Relaxed structures from a DFT study of these cases:
- an O dangling bond (backed by one Si) with added H near the interface of amorphous SiO2 on monolayer MoS2
- an O dangling bond (backed by one Si) near the interface of amorphous SiO2 on monolayer MoS2

They can include metastable forms and reference structures, such as a clean host or a free molecule. Learned potentials proposed many of the starting structures, and made any amorphous part.

A periodic cell (H7Mo16O86S32Si41, charge -1), relaxed in HSE06+D3(BJ):
182
Lattice="12.6898 0 0 0 10.9897 0 0 0 22.2049" pbc="T T T"
S 0.827 0.114 1.442
S 3.993 0.118 1.442
S 7.164 0.121 1.442
S 10.341 0.113 1.437
S 2.409 2.87 1.443
S 5.583 2.868 1.45
S 8.757 2.863 1.446
S 11.931 2.866 1.441
S 0.829 5.611 1.445
S 3.993 5.61 1.449
S 10.351 5.605 1.45
S 5.58 8.357 1.447
S 8.758 8.364 1.443
S 11.933 8.354 1.437
S 7.16 5.599 1.464
S 2.419 8.363 1.455
Mo 0.827 1.948 2.979
Mo 7.171 1.949 2.985
Mo 10.344 1.945 2.98
Mo 3.995 1.951 2.98
Mo 2.41 4.696 2.988
Mo 5.576 4.693 2.995
Mo 8.762 4.69 2.987
Mo 11.933 4.697 2.983
Mo 0.829 7.444 2.979
Mo 3.993 7.439 2.989
Mo 7.178 7.442 2.979
Mo 10.343 7.442 2.976
Mo 2.412 10.192 2.986
Mo 5.58 10.197 2.98
Mo 8.752 10.188 2.976
Mo 11.928 10.187 2.975
S 0.82 0.117 4.518
S 3.993 0.127 4.514
S 7.168 0.116 4.519
S 10.334 0.105 4.5
S 2.409 2.861 4.521
S 5.58 2.858 4.525
S 8.762 2.858 4.522
S 11.932 2.867 4.505
S 0.822 5.615 4.524
S 3.991 5.61 4.529
S 7.174 5.611 4.522
S 10.345 5.612 4.517
S 2.408 8.361 4.524
S 5.59 8.355 4.503
S 8.758 8.359 4.515
S 11.928 8.357 4.514
H 5.036 9.014 6.633
O 11.161 1.368 7.087
H 11.768 6.591 7.165
O 4.711 9.656 7.271
H 10.813 0.538 7.417
O 10.997 3.926 7.725
O 11.072 6.594 7.824
H 10.244 8.298 7.809
O 9.714 9.107 7.866
O 0.649 2.688 7.957
Si 11.71 2.517 8.066
O 7.23 9.846 8.123
Si 5.668 10.087 8.488
Si 10.86 5.223 8.688
O 5.319 0.634 8.838
O 3.104 2.094 8.915
Si 8.441 9.059 8.857
O 8.042 7.542 9.242
Si 1.55 2.283 9.252
O 9.368 5.29 9.287
O 5.476 3.135 9.487
O 6.667 5.366 9.542
Si 4.558 1.823 9.594
O 11.395 2.144 9.628
O 0.93 0.86 9.792
O 12.004 5.085 9.816
O 5.419 9.191 9.802
Si 8.075 6.073 9.878
Si 5.552 4.505 10.33
O 4.104 5.196 10.304
O 8.75 9.807 10.251
O 1.304 3.41 10.407
Si 12.157 1.004 10.498
O 1.663 5.996 10.484
O 11.216 10.68 10.516
Si 0.591 4.823 10.762
O 3.601 7.672 10.839
Si 3.131 6.18 11.121
Si 4.507 8.949 11.091
O 4.377 1.583 11.182
Si 9.727 10.662 11.173
O 9.19 1.208 11.255
O 3.488 10.177 11.327
O 8.153 5.993 11.491
O 5.873 4.328 11.908
O 12.465 1.432 12.027
O 10.593 5.957 12.071
Si 3.749 0.515 12.216
O 9.23 3.629 12.325
O 0.197 4.952 12.341
O 5.5 8.785 12.364
O 7.048 2.14 12.462
Si 8.666 2.119 12.488
Si 9.195 5.255 12.471
O 0.766 10.035 12.592
O 3.11 5.905 12.719
O 9.745 10.058 12.68
O 2.36 1.103 12.781
O 12.552 7.575 12.822
Si 0.826 0.629 12.962
Si 11.919 6.1 12.979
Si 6.105 3.282 13.107
O 4.784 0.071 13.377
Si 0.715 8.733 13.547
Si 5.791 9.808 13.594
O 7.314 10.315 13.611
O 4.735 2.715 13.745
O 9.081 1.3 13.84
O 2.22 8.166 13.767
Si 8.861 10.669 13.912
O 8.921 5.612 14.007
Si 2.789 6.682 14.108
O 6.909 3.941 14.352
O 0.337 0.841 14.473
O 11.452 5.956 14.522
O 4.175 6.797 14.937
O 1.65 5.95 15.002
O 5.513 9.066 14.98
O 0.077 9.245 14.956
O 2.759 3.708 15.063
Si 4.087 2.849 15.232
Si 9.962 6.037 15.166
O 9.338 10.059 15.307
O 9.415 7.476 15.633
Si 0.311 10.703 15.64
O 3.709 1.419 15.857
Si 4.806 7.934 15.891
Si 6.741 3.766 15.958
Si 1.875 4.681 16.004
O 5.158 3.59 16.202
O 1.75 10.709 16.343
O 9.956 4.997 16.395
Si 9.253 8.878 16.411
O 7.485 2.408 16.459
O 0.537 3.87 16.465
O 11.873 0.126 16.672
O 7.396 4.982 16.802
O 3.642 8.637 16.756
O 5.92 7.372 16.93
Si 2.728 0.827 16.998
O 7.845 9.063 17.209
O 2.701 5.051 17.333
O 9.671 1.279 17.386
O 10.505 8.922 17.416
Si 8.844 4.939 17.571
O 1.864 1.972 17.71
Si 8.365 2.11 17.793
Si 11.145 0.889 17.888
Si 0.644 3.042 17.887
Si 6.611 8.36 18.033
O 3.642 0.028 18.052
O 11.99 2.213 18.25
Si 3.776 9.404 18.184
O 8.876 3.546 18.383
O 9.15 6.177 18.535
O 1.13 6.702 18.472
O 5.359 9.234 18.612
H 6.575 1.176 18.788
Si 2.053 5.368 18.843
O 7.518 1.292 18.894
Si 11.013 9.207 18.932
O 0.992 4.092 19.038
O 2.563 8.903 19.107
O 10.972 10.831 19.122
O 12.54 8.815 19.21
O 7.311 7.74 19.348
Si 1.235 7.982 19.447
Si 8.805 7.221 19.726
O 9.938 8.381 19.843
O 2.975 5.643 20.054
H 2.018 6.774 20.938
O 1.35 7.521 20.988
O 8.769 6.49 21.157
H 7.981 6 21.396

A periodic cell (H7Mo16O86S32Si41, charge +1), relaxed in HSE06+D3(BJ):
182
Lattice="12.6898 0 0 0 10.9897 0 0 0 22.2049" pbc="T T T"
S 0.81 0.059 1.21
S 3.995 0.053 1.196
S 7.172 0.061 1.223
S 10.329 0.061 1.222
S 2.4 2.813 1.196
S 5.587 2.807 1.211
S 8.753 2.811 1.225
S 11.915 2.812 1.213
S 0.815 5.554 1.209
S 3.988 5.552 1.211
S 7.159 5.551 1.248
S 10.341 5.556 1.238
S 2.418 8.287 1.223
S 5.589 8.301 1.215
S 8.755 8.323 1.24
S 11.908 8.298 1.221
Mo 0.818 1.895 2.735
Mo 3.986 1.893 2.723
Mo 2.405 4.64 2.733
Mo 5.564 4.635 2.749
Mo 0.818 7.387 2.738
Mo 3.998 7.38 2.746
Mo 2.403 10.128 2.726
Mo 5.576 10.133 2.744
Mo 11.92 10.133 2.746
Mo 7.164 1.892 2.754
Mo 10.337 1.893 2.756
Mo 8.755 4.64 2.764
Mo 11.926 4.642 2.752
Mo 7.169 7.395 2.756
Mo 10.331 7.388 2.763
Mo 8.749 10.14 2.768
S 3.981 0.069 4.247
S 0.824 0.061 4.266
S 7.152 0.062 4.289
S 10.343 0.061 4.287
S 2.407 2.806 4.264
S 5.564 2.8 4.274
S 8.753 2.804 4.291
S 11.933 2.811 4.272
S 0.826 5.557 4.275
S 3.984 5.55 4.281
S 7.157 5.555 4.285
S 10.342 5.553 4.295
S 2.407 8.304 4.271
S 5.579 8.307 4.278
S 8.748 8.306 4.299
S 11.929 8.303 4.282
O 11.26 1.508 7.044
O 4.699 9.938 7.001
H 3.788 10.231 7.007
H 10.696 0.799 7.354
H 10.068 8.226 7.729
O 9.468 8.985 7.662
O 11.011 4.041 7.787
O 0.688 2.795 8.01
O 11.111 6.712 8.005
H 12.027 6.995 7.994
Si 11.746 2.635 8.102
O 7.041 9.783 8.082
Si 5.499 10.111 8.405
Si 10.848 5.301 8.803
Si 8.297 9.034 8.777
O 5.286 0.62 8.974
O 3.119 2.124 9.008
Si 1.558 2.332 9.317
O 9.328 5.348 9.332
O 7.915 7.556 9.293
O 4.97 9.044 9.489
O 11.404 2.206 9.641
Si 4.554 1.834 9.731
O 5.494 3.128 9.664
O 6.624 5.353 9.692
O 0.917 0.892 9.783
O 12.008 5.128 9.907
Si 8.022 6.104 9.956
O 8.713 9.883 10.075
O 11.162 10.733 10.417
Si 12.141 1.024 10.49
O 1.29 3.422 10.495
Si 5.553 4.487 10.535
O 4.088 5.146 10.538
O 1.67 6.007 10.611
Si 0.586 4.836 10.862
Si 4.457 8.958 11.008
Si 9.661 10.704 11.054
O 9.089 1.235 11.19
O 3.639 7.616 11.19
O 4.362 1.583 11.31
Si 3.107 6.129 11.345
O 3.446 10.176 11.323
O 8.142 6.069 11.564
O 12.441 1.361 12.043
O 5.721 9.031 12.023
O 5.902 4.323 12.116
O 10.57 5.947 12.132
Si 3.715 0.468 12.278
O 9.152 3.642 12.284
O 0.169 4.934 12.432
Si 8.627 2.121 12.472
Si 9.16 5.257 12.506
O 9.694 10.047 12.535
O 7.009 2.104 12.589
O 0.77 9.983 12.68
O 2.333 1.074 12.823
O 2.956 5.788 12.925
O 12.523 7.56 12.927
Si 0.806 0.587 13
Si 11.887 6.085 13.049
Si 6.099 3.24 13.299
Si 5.872 9.805 13.446
O 4.741 10.976 13.437
O 7.34 10.408 13.624
Si 0.689 8.705 13.667
O 9.176 1.299 13.775
Si 8.914 10.677 13.822
O 4.699 2.754 13.965
O 2.166 8.096 13.951
O 8.885 5.55 14.055
Si 2.718 6.608 14.305
O 0.362 0.842 14.519
O 6.96 3.788 14.566
O 11.428 5.92 14.588
O 5.654 8.784 14.656
O 4.151 6.685 15.058
O 0.037 9.269 15.054
Si 9.931 5.97 15.207
O 9.454 10.003 15.168
O 1.625 5.948 15.316
Si 4.133 2.806 15.494
O 2.948 3.86 15.61
O 9.383 7.406 15.692
Si 0.253 10.743 15.708
Si 4.934 7.891 15.776
O 3.58 1.369 15.959
Si 6.871 3.549 16.164
Si 9.28 8.886 16.313
Si 1.905 4.784 16.416
O 9.967 4.894 16.405
O 5.321 3.265 16.497
O 7.733 2.247 16.644
O 3.87 8.81 16.576
O 1.613 10.729 16.569
O 11.764 0.265 16.652
O 0.614 3.879 16.845
O 6.034 7.371 16.858
O 7.451 4.802 17.019
O 7.87 9.172 17.078
Si 2.684 0.786 17.165
O 10.509 8.959 17.342
Si 8.956 4.807 17.656
O 2.509 5.374 17.805
Si 6.735 8.377 17.938
O 9.683 0.993 17.981
O 1.947 1.944 18.005
Si 11.264 0.763 18.093
Si 8.462 2.022 18.084
Si 3.922 9.351 18.099
Si 0.703 2.972 18.206
O 3.625 10.938 18.173
O 12.06 2.106 18.515
O 9.106 3.455 18.523
O 9.319 6.059 18.579
O 5.478 9.192 18.588
O 0.02 8.312 18.655
Si 11.238 8.98 18.766
O 2.772 8.574 18.927
H 6.504 1.378 18.966
O 7.426 1.48 19.201
O 7.531 7.778 19.21
O 11.484 10.546 19.18
O 1.031 3.966 19.436
Si 2.173 5.164 19.416
Si 1.359 8.097 19.569
Si 8.97 7.185 19.663
O 10.211 8.229 19.792
O 1.459 6.543 19.945
O 3.422 4.819 20.334
H 0.737 9.847 20.772
O 1.102 8.974 20.928
O 8.787 6.529 21.132
H 8.023 5.954 21.208
